DFT results

| Compound | Case | Theory | Remark | Initial-state oxygen 1s core-electron binding energy minus its mean value in the film without defects [eV] | Initial-state chemical shift of the O 1s XPS binding energy from the same atom's defect-free value [eV] |
|---|---|---|---|---|---|
| amorphous Ga-Zn mixed oxide with a molar Ga-to-Zn ratio of 2:1 | O atom (bonded to 3 Ga; 3.99 Å from the defect) at interstitial H (charge +1; as a hydroxyl; nearest metals Zn at 2.3 Å, Ga at 2.4 Å, Zn at 2.8 Å, Ga at 3.0 Å and Ga at 3.1 Å) | DFT-r2SCAN | not checked against measurements; a learned potential made the glass; without the cell's charged background, about 0.2 eV higher per unit of positive charge; with the core hole its sign may differ | -0.41 | 0.12 |